With r2SCAN+rVV10, we obtain for La/N co-doped CaTiO3 perovskite (1 La replacing Ca and 1 N replacing O per 8 f.u.) (lowest arrangement found, stress-free, space group P1, pseudocubic axes a ≤ b ≤ c) (remark: not checked against measurements) an a-axis lattice constant of 3.818 Å, a unit-cell dimension b of 3.827 Å, a lattice constant c of 3.847 Å, a volume per formula unit of 56.20 Å^3, a ⟨B–X–B⟩ angle (B = octahedral cation, X = bridging anion) of 155.2 deg and a largest cell-angle deviation Δθ_max from 90° of 0.7 deg.